With DFT (r2SCAN), we obtain for fcc Cu(110) after random deposition of 3.7 O atoms per nm² and a subsequent anneal (mean of 2 samples, 108 Å² surface cell) a mean interatomic distance of bonded Cu–O pairs linking added atoms and substrate of 1.92 Å.